Simulation summary

Within MACE-MPA-0 (machine-learned potential), MgMn<sub>6</sub>Se<sub>5</sub>Te<sub>2</sub> (space group R3m) (remark: not the ground state) is found to have a formation energy from the elements of -0.43 eV atom⁻¹. BiAsO4 (space group Pbcn) was studied in LDA, where its formation energy from the elements equals -1.64 eV atom⁻¹. In the lab, BiAsO4 (phase not stated) shows a formation enthalpy of -795.21 kJ/mol (298.15 K).